Simulation summary

DFT-r2SCAN run on Sr2RhPt3As4 (P-4m2) finished: density of states at the Fermi energy = 0.59 per eV per atom
DFT-r2SCAN run on Y2Au3Sn2 (R-3m) finished: density of states at the Fermi energy = 0.34 per eV per atom
DFT-r2SCAN run on MgO12Rh3Y4 (P-1) finished: density of states at the Fermi energy = 0.35 per eV per atom
DFT-r2SCAN run on Au3Ga2Sn (Pmma) finished: density of states at the Fermi energy = 0.31 per eV per atom
DFT-r2SCAN run on MgPt6W (P4/mmm) finished: density of states at the Fermi energy = 0.50 per eV per atom
DFT-r2SCAN run on TiNi6Zn (P4/mmm) finished: density of states at the Fermi energy = 0.69 per eV per atom
DFT-r2SCAN run on MgP2Pd5Sr (P4/mmm) finished: density of states at the Fermi energy = 0.26 per eV per atom
DFT-r2SCAN run on RuRhInSn (Pmmm) finished: density of states at the Fermi energy = 0.40 per eV per atom
DFT-r2SCAN run on CoMo4V5 (P4/mmm) finished: density of states at the Fermi energy = 0.77 per eV per atom
DFT-r2SCAN run on Ga8LaNi4 (I4/mmm) finished: density of states at the Fermi energy = 0.36 per eV per atom
DFT-r2SCAN run on CrRhV2 (P4/mmm) finished: density of states at the Fermi energy = 0.66 per eV per atom
DFT-r2SCAN run on Co3SnTe5 (P2/m) finished: density of states at the Fermi energy = 0.33 per eV per atom
DFT-r2SCAN run on Mn2V3W (P4/mmm) finished: density of states at the Fermi energy = 0.36 per eV per atom
DFT-r2SCAN run on Cu7P (Fm-3m) finished: density of states at the Fermi energy = 0.26 per eV per atom
DFT-r2SCAN run on AlBi2Hf3Zr3 (P-62m) finished: density of states at the Fermi energy = 0.20 per eV per atom
DFT-r2SCAN run on Ir6Sc5Ta (Immm) finished: density of states at the Fermi energy = 0.29 per eV per atom
DFT-r2SCAN run on Pd8PtZn2 (C2/m) finished: density of states at the Fermi energy = 1.08 per eV per atom
DFT-r2SCAN run on Au8Sc2Zn (Immm) finished: density of states at the Fermi energy = 0.36 per eV per atom
DFT-r2SCAN run on Y2ZnZr (P4/mmm) finished: density of states at the Fermi energy = 0.70 per eV per atom
r²SCAN+rVV10 run on Co2HfNb4Se12 (C2/m) finished: density of states at the Fermi energy = 0.16 per eV per atom
DFT-r2SCAN run on AlAu3Sr4 (Pmm2) finished: density of states at the Fermi energy = 0.72 per eV per atom
DFT-r2SCAN run on AgBa4Pd2 (Cm) finished: density of states at the Fermi energy = 0.49 per eV per atom
DFT-r2SCAN run on AlGaIrRh (P4mm) finished: density of states at the Fermi energy = 0.31 per eV per atom
DFT-r2SCAN run on HfV2Al4 (I4/mmm) finished: density of states at the Fermi energy = 0.25 per eV per atom